Calculated properties

formula  system  theory  remark  Ea (from the adsorbed state) [eV]  ΔE‡ relative to separated reactants [eV]  reverse activation energy [eV]  overall barrier Eb (biggest climb from any state to a downstream state in the energy diagram) [eV]
monolayer h-BN  reaction HfCl4 → HfCl3* + Cl* (dissociative adsorption), 1.35 nm² supercell  HSE06-D3(BJ)//r²SCAN+rVV10  r2SCAN+rVV10 missed its lab check on barriers; the saddle may be that of another motion  2.75  2.24  0.15  2.75